Calculated properties

Task: estimate the HSE06-D3(BJ)//r²SCAN+rVV10 result for the ligand transfer F* + BCl3 → Cl* + BFCl2, which hands Cl to the added Zn atom (originally bonded to 5 F) on ZnF2(110) with one added ZnF2 unit (in-plane supercell area: 1.65 nm2) (remark: not checked against measurements; the product has a lower form).
Answer: reaction energy ΔE = E(separated products) − E(separated reactants) -0.79 eV and desorption energy of the volatile product 0.69 eV

Q: What does HSE06-D3(BJ)//r²SCAN+rVV10 give for the ligand transfer F* + SiCl(CH3)3 → Cl* + SiF(CH3)3, which hands Cl to a top Al atom (originally bonded to 3 O and 3 F) on fluorinated α-Al2O3(0001), with 15.3 F per nm² (1.37 nm² cell) (remark: not checked against measurements; a surface atom is also pulled from its site)?
A: The reaction energy before product desorption, relative to the separated reactants is 1.40 eV.

Q: What does optB88-vdW//rev-vdW-DF2 give for Al(C2H5)3F* + RuF4* -> Al(C2H5)2F* + Ru(C2H5)F4* on Al/Ru-terminated RuAl (110) (remark: this method puts whole depositions too far uphill; a bond is so stretched that an adsorbate may be little more than its pieces)?
A: The ΔE of reaction with adsorbates at infinite separation is -0.31 eV.

Q: What does optB88-vdW//rev-vdW-DF2 give for the reaction Al(CH3CH(CH2)CH3)2(dmap)* → Al(CH3CH(CH2)CH3)(dmap)* + CH3CH(CH2)CH3* on Al-terminated NiAl(100) (dmap: 1-dimethylamino-2-propoxide) (remark: this method puts whole depositions too far uphill)?
A: The ΔE of reaction with adsorbates at infinite separation is -0.52 eV.

Task: estimate the rev-vdW-DF2 result for Hf(HBr)N* formation from Hf(NH)Br* on Hf/N-terminated HfN(100) (remark: this method puts whole depositions too far uphill).
Answer: ΔE of reaction with adsorbates at infinite separation 3.33 eV

Task: estimate the RPBE//rev-vdW-DF2 result for the elementary step SiH2CH3* → CH3* + SiH2* over Si/Ti-terminated C54-TiSi2(131) with lattice axes ordered a < b < c (remark: not checked against measurements).
Answer: ΔE of reaction with adsorbates at infinite separation 0.27 eV

Task: estimate the RPBE//rev-vdW-DF2 result for *CH3C(O)O → *CH2C(O)O + *H over Rh(100) (remark: not checked against measurements).
Answer: ΔE of reaction with adsorbates at infinite separation 0.53 eV

Task: estimate the RPBE//r²SCAN+rVV10 result for the etch step *OH + *OH → *O + H2O(g) (H2O forming from OH and a neighbouring OH; once the site has reacted with 2 HF) on bare rutile SnO2(110) (1.29 nm² cell) (remark: not checked against measurements; other bonds change too; sensitive to the slab's thickness; the initial surface may have a lower form).
Answer: reaction energy (to the separated products, at the best site found) 1.34 eV

Q: What does rev-vdW-DF2 give for the reaction CH3OH* → CH3* + OH* on Ru(10-15) precovered with 2.4 Me-amd per nm² (1.69 nm² cell, Me-amd: N,N'-dimethylacetamidinate) (remark: not checked against measurements)?
A: The ΔE of reaction with adsorbates at infinite separation is -0.84 eV.

Q: What does r²SCAN on r²SCAN+rVV10 geometries give for the reaction Al-O + HF → Al-F + H-O of one molecule with one Al-O bond in vitreous MgAl2O4 (for one 1.76 Å Al–O bond chosen for a low-energy transition state, attacked Al bonded to 4 O, leaving O bonded to 2 Al and 1 Mg at 109° and 151° to that bond) (remark: the same calculation in r2SCAN+rVV10 missed its lab check on reaction energies; a learned potential made the glass; other bonds change too; the search is unsure in glasses with a metal; the attacked bond doesn't fully break)?
A: The ΔEr with respect to the isolated gas molecule and the empty glass host (exothermic if < 0) is -0.63 eV.

Q: What does optB88-vdW//rev-vdW-DF2 give for BF* → B* + F* on Pt(111) (remark: not checked against measurements)?
A: The ΔE of reaction with adsorbates at infinite separation is 2.74 eV.

Q: What does RPBE//rev-vdW-DF2 give for C2H2(ads) → CHC(ads) + H(ads) on Al/Cu-terminated η2-CuAl(001) in the b < c < a axis setting (remark: not checked against measurements)?
A: The ΔE of reaction with adsorbates at infinite separation is 0.95 eV.